DFT results

bond cleavage in SiBr₂N(CH₃)₂* to yield N(CH₃)₂* and SiBr₂* on the Si-terminated HfSi(210) slab (bulk cell with b < c < a)
functional: harmonic transition-state theory on r2SCAN+rVV10//rev-vdW-DF2
remark: the same calculation in rev-vdW-DF2 missed its lab check on barriers; the barrier may be far too high, as the path may not begin at the reactant's lowest pose
log10 of the reverse rate coefficient in s⁻¹ per surface site at 300 °C, for unit coverages of the reacting species: 0.6

the reaction NH2* + O* → NH* + OH* on Ir(100)
functional: harmonic transition-state theory on rev-vdW-DF2
remark: this method missed its lab check on barriers
log10 of the reverse rate coefficient in s⁻¹ per surface site at 300 °C, for unit coverages of the reacting species: 11.5

the reaction CO2* → CO* + O* on Ni/Si-terminated NiSi(111) precovered with 8.6 CO per nm², 1.16 nm² cell
functional: harmonic transition-state theory on r2SCAN+rVV10//rev-vdW-DF2
remark: the same calculation in rev-vdW-DF2 missed its lab check on clean surfaces' barriers; the layer rearranges into a higher form than its reference, and a lower one may exist; the surface itself rearranges
log10 of the reverse rate coefficient in s⁻¹ per surface site at 300 °C, for unit coverages of the reacting species: 4.7

transfer of one hydrogen atom from AlH(CH₃)₂* to the surface, leaving Al(CH₃)₂*, on NiAl(110) (Al/Ni-terminated, 3.2 preadsorbed CH₂CHCH₂/nm²), in-plane cell area 0.94 nm²
functional: harmonic transition-state theory on r2SCAN+rVV10//rev-vdW-DF2
remark: the same calculation in rev-vdW-DF2 missed its lab check on clean surfaces' barriers; the layer rearranges into a lower form than its reference
log10 of the reverse rate coefficient in s⁻¹ per surface site at 300 °C, for unit coverages of the reacting species: 10.2

reaction AlH2(EtCp)* → AlH(EtCp)* + H* on Al-terminated Ni2Al3(10-11)
functional: harmonic transition-state theory on optB88-vdW//rev-vdW-DF2
remark: the same calculation in rev-vdW-DF2 missed its lab check on barriers
log10 of the reverse rate coefficient in s⁻¹ per surface site at 300 °C, for unit coverages of the reacting species: 9.9
log10 of the reactive sticking probability at 300 °C: 0.0

conversion of adsorbed Al(CH₃)₂Cl and adsorbed RuCl₂(CO)₃ into adsorbed Al(CH₃)₂Cl₂ and adsorbed RuCl(CO)₃ on Al/Ru-terminated RuAl(110)
functional: harmonic transition-state theory on rev-vdW-DF2
remark: this method missed its lab check on barriers; a bond is so stretched that an adsorbate may be little more than its pieces; only an estimate, as no saddle converged; further bonds break past the saddle
log10 of the reverse rate coefficient in s⁻¹ per surface site at 300 °C, for unit coverages of the reacting species: 9.5

reaction Rh(cyclo[CCH2CH2CHCHCH2CH2CH])(acac)* → Rh(acac)* + cyclo[CCH2CH2CHCHCH2CH2CH]* on Rh(211), acac: acetylacetonate
functional: harmonic transition-state theory on rev-vdW-DF2
remark: this method missed its lab check on barriers
log10 of the reverse rate coefficient in s⁻¹ per surface site at 300 °C, for unit coverages of the reacting species: 8.8

dissociation of SiH₃N(C(CH₃)(NCH(CH₃)₂))(CH(CH₃)₂)* into SiH₂N(C(CH₃)(NCH(CH₃)₂))(CH(CH₃)₂)* and H* on Co/Si-terminated CoSi₂(110)
functional: harmonic transition-state theory on optB88-vdW//rev-vdW-DF2
remark: the same calculation in rev-vdW-DF2 missed its lab check on barriers; it probably has a faster way to split
log10 of the reverse rate coefficient in s⁻¹ per surface site at 300 °C, for unit coverages of the reacting species: -0.8
log10 of the reactive sticking probability at 300 °C: -2.9